With r2SCAN, we obtain for TaV2W3 (space group Amm2) a near-Fermi-level density of states (DOS, window half-width ≈ 0.2 eV) of 0.821 states/eV per atom, an intraband plasma frequency ωp (isotropic average) of 6.337 eV and a direction-averaged resistivity scaling figure of merit (ρ0λ) of 7.162 10⁻¹⁶ Ω m². Calculations on SrRh3Zn2 (space group P6/mmm) with optB88-vdW yield a near-Fermi-level density of states (DOS, window half-width ≈ 0.2 eV) of 1.133 states/eV per atom. With WC, we obtain for HfTiB4 (space group Pmmm) a near-Fermi-level density of states (DOS, window half-width ≈ 0.2 eV) of 0.121 states/eV per atom. With vdW-DF2, we obtain for BaNi2Ga2 (space group I4/mmm) a near-Fermi-level density of states (DOS, window half-width ≈ 0.2 eV) of 0.721 states/eV per atom. Calculations on TiRh2Pd (space group P4/mmm) with r2SCAN yield a near-Fermi-level density of states (DOS, window half-width ≈ 0.2 eV) of 0.780 states/eV per atom, a mean Fermi speed of 4.134 10⁵ m/s, an intraband plasma frequency ωp (isotropic average) of 5.418 eV, a ħω_p,ab of 5.542 eV, an unscreened plasma frequency along c of 5.160 eV and a direction-averaged resistivity scaling figure of merit (ρ0λ) of 8.338 10⁻¹⁶ Ω m². With HSE06, we obtain for MgY2Sc (space group P4/mmm) a near-Fermi-level density of states (DOS, window half-width ≈ 0.2 eV) of 0.904 states/eV per atom, a mean Fermi speed of 2.386 10⁵ m/s, a Voigt–Reuss–Hill shear modulus of 25.42 GPa, a Young's modulus E in the Hill approximation of 64.07 GPa, a C11 of 70.51 GPa and a C12 of 23.86 GPa. Calculations on Au3SbSe4 (space group P-43m) with TASK yield a near-Fermi-level density of states (DOS, window half-width ≈ 0.2 eV) of 0.691 states/eV per atom. With PBEsol, we obtain for Sc2RuAl (space group P4/mmm) (at 1.5 GPa) a near-Fermi-level density of states (DOS, window half-width ≈ 0.2 eV) of 0.415 states/eV per atom and a mean Fermi speed of 4.812 10⁵ m/s. With r2SCAN-L, we obtain for Hf3C2P (space group P-3m1) a near-Fermi-level density of states (DOS, window half-width ≈ 0.2 eV) of 0.185 states/eV per atom. With MS-B86bl, we obtain for CaNiAgSi2 (space group I-4m2) a near-Fermi-level density of states (DOS, window half-width ≈ 0.2 eV) of 0.513 states/eV per atom. With WC, we obtain for CrRh3 (space group Pm-3m) a near-Fermi-level density of states (DOS, window half-width ≈ 0.2 eV) of 0.987 states/eV per atom, a mean Fermi speed of 4.658 10⁵ m/s, a spin polarization near EF of 34.13 % and a largest on-site spin moment of 1.959 μB. Calculations on HfCo2Cu (space group P4/mmm) with optPBE-vdW yield a near-Fermi-level density of states (DOS, window half-width ≈ 0.2 eV) of 0.885 states/eV per atom, a mean Fermi speed of 1.975 10⁵ m/s, a spin polarization near EF of -74.62 %, a Voigt–Reuss–Hill shear modulus of 81.13 GPa, a Young's modulus E in the Hill approximation of 210.1 GPa and a C11 of 245.9 GPa. With r2SCAN+SOC, we obtain for HfZrNbTe6 (space group P3m1) ((0001) biaxial strain, ε = +0.8%) a near-Fermi-level density of states (DOS, window half-width ≈ 0.2 eV) of 0.426 states/eV per atom. Calculations on Ti2TaVC2 (space group Cm) with MS-PBEl yield a near-Fermi-level density of states (DOS, window half-width ≈ 0.2 eV) of 0.729 states/eV per atom. Calculations on Ti2CuAl5 (space group P4/mmm) with PBEsol+SOC yield a near-Fermi-level density of states (DOS, window half-width ≈ 0.2 eV) of 0.952 states/eV per atom. Calculations on Ta2Mn (space group I4/mmm) with mBEEF yield a near-Fermi-level density of states (DOS, window half-width ≈ 0.2 eV) of 0.365 states/eV per atom and a mean Fermi speed of 6.695 10⁵ m/s. Calculations on La4SnGe3 (space group Cm) (under biaxial strain of -3% in the (010) plane, other dimensions fixed) with r2SCAN yield a near-Fermi-level density of states (DOS, window half-width ≈ 0.2 eV) of 0.828 states/eV per atom, an E(ε) − E(0) of 28.59 meV/atom and a ⟨σ∥⟩ (tension positive) of -5.619 GPa. With r2SCAN+SOC, we obtain for Ti2RuMoN4 (space group P-6m2) a near-Fermi-level density of states (DOS, window half-width ≈ 0.2 eV) of 0.548 states/eV per atom. With MS2, we obtain for YZnGa (space group P63mc) (at 12 gigapascals) a near-Fermi-level density of states (DOS, window half-width ≈ 0.2 eV) of 0.164 states/eV per atom. With HSEsol, we obtain for Pd4Au (space group Immm) a near-Fermi-level density of states (DOS, window half-width ≈ 0.2 eV) of 0.944 states/eV per atom. With LDA, we obtain for Sc3Zn2Ga (space group P-3m1) a near-Fermi-level density of states (DOS, window half-width ≈ 0.2 eV) of 0.806 states/eV per atom. With r2SCAN, we obtain for Ni2AuGa (space group P4/mmm) ((001) biaxial strain, ε = -1.2%) a near-Fermi-level density of states (DOS, window half-width ≈ 0.2 eV) of 0.472 states/eV per atom, a mean Fermi speed of 2.034 10⁵ m/s, an E(ε) − E(0) of 2.306 meV/atom and a ⟨σ∥⟩ (tension positive) of -2.387 GPa. Calculations on NbRuCo2 (space group P4/mmm) (+4.5% shear, axes [001] and [110]) with r2SCAN+rVV10 yield a near-Fermi-level density of states (DOS, window half-width ≈ 0.2 eV) of 0.936 states/eV per atom, a mean Fermi speed of 3.467 10⁵ m/s, an E(ε) − E(0) of 14.05 meV/atom and a shear component of the stress tensor of 7.930 GPa. With revTPSS, we obtain for TiMo3 (space group Fm-3m) a near-Fermi-level density of states (DOS, window half-width ≈ 0.2 eV) of 0.803 states/eV per atom and a mean Fermi speed of 5.564 10⁵ m/s. Calculations on WCrSi2C4 (space group P3m1) with HSE06 yield a near-Fermi-level density of states (DOS, window half-width ≈ 0.2 eV) of 0.160 states/eV per atom, a spin polarization near EF of 64.33 % and a largest on-site spin moment of 2.311 μB. With LDA, we obtain for CaPtPb2O6 (space group Cmmm) (under uniaxial strain of +3% in the [100] direction) (remark: doubtful: the average over energy may be far from the value at the Fermi level itself, and can even change the other way) a near-Fermi-level density of states (DOS, window half-width ≈ 0.2 eV) of 0.297 states/eV per atom. With PBEsol+D3(BJ), we obtain for AgCu2I4 (space group P-42m) (+1.2% biaxial strain in the (001) plane) (remark: doubtful: the average over energy may be far from the value at the Fermi level itself, and can even change the other way) a near-Fermi-level density of states (DOS, window half-width ≈ 0.2 eV) of 0.837 states/eV per atom. Calculations on Ti3Mo2Al (space group P4/mmm) with OFR2 yield a near-Fermi-level density of states (DOS, window half-width ≈ 0.2 eV) of 0.981 states/eV per atom. With WC, we obtain for MgSc3Ru2 (space group P4/mmm) a near-Fermi-level density of states (DOS, window half-width ≈ 0.2 eV) of 0.602 states/eV per atom. With HSE06, we obtain for In3NAs2 (space group P3m1) a near-Fermi-level density of states (DOS, window half-width ≈ 0.2 eV) of 0.089 states/eV per atom. Calculations on CaLaCd2 (space group Fm-3m) with WC yield a near-Fermi-level density of states (DOS, window half-width ≈ 0.2 eV) of 0.711 states/eV per atom and a mean Fermi speed of 4.645 10⁵ m/s. With r2SCAN, we obtain for NiAs-type ScTe (space group P63/mmc) (under uniaxial strain of +1% in the [1-100] direction) a near-Fermi-level density of states (DOS, window half-width ≈ 0.2 eV) of 0.783 states/eV per atom, an E(ε) − E(0) of 0.649 meV/atom and a uniaxial normal stress (compression negative) of 0.610 GPa.